Calculated properties

crystal; method; remark; result
the gas-phase reaction WCl2(OH)4 → WCl(OH)4 + Cl; r2SCAN-D4//PBE0-D3(BJ); -; reaction enthalpy for bond cleavage at 298 K 290.5 kJ/mol
gas-phase reaction SnMe3(NHEt) → SnMe3 + NHEt; ωB97M-V//PBE0-D3(BJ); not checked against measurements; "reaction enthalpy for bond cleavage at 298 K 290.7 kJ/mol; Gibbs free energy of reaction at 298 K and 1 bar 240 kJ/mol; Gibbs free energy of reaction at 500 K and 1 bar 204 kJ/mol; Gibbs free energy of reaction at 700 K and 1 bar 168 kJ/mol"
gas-phase reaction InH2(NHMe) → InH2 + NHMe; CCSD(T)//PBE0-D3(BJ); not checked against measurements; reaction enthalpy for bond cleavage at 298 K 296.4 kJ/mol
gas-phase reaction TeHEt → TeH + Et; CCSD(T)//PBE0-D3(BJ); spin-orbit coupling is treated only roughly; reaction enthalpy for bond cleavage at 298 K 215.2 kJ/mol